GaRu2V (space group Fm-3m), iron substitutional on ruthenium, 1 in every 16 substituted
functional: AM05
remark: doubtful: it includes the strain energy of another functional's geometry
ΔE_sub: 0.40 eV